{"formula": "amorphous InGaO_x (In/Ga = 1/2)", "case": "O atom (bonded to 1 In and 2 Ga; 2.75 Å from the defect) at an O vacancy holding two H (charge +2; as one H on metal and a hydroxyl; the missing O was bonded to 3 Ga; nearest metals Ga at 1.8 Å, Ga at 2.3 Å, Ga at 2.7 Å, Ga at 3.0 Å and Ga at 3.0 Å)", "xc": "r2SCAN", "remark": "not checked against measurements; a learned potential made the glass; without the cell's charged background, about 0.2 eV higher per unit of positive charge; with the core hole its sign may differ", "initial-state contribution to the O 1s binding energy shift from the average over O atoms in the defect-free film [eV]": 0.03, "O 1s binding energy shift in the initial-state approximation, relative to the same atom without the defect [eV]": 0.19}